Calculated properties

ScPdZnSn [F-43m] by PET-MAD-S 1.6 (machine-learned potential) => lowest optical phonon at the zone centre (negative if imaginary) 95.14 cm⁻¹
MgZnHg2S4 [I-42m] by HISS => lowest optical phonon at the zone centre (negative if imaginary) 39.66 cm⁻¹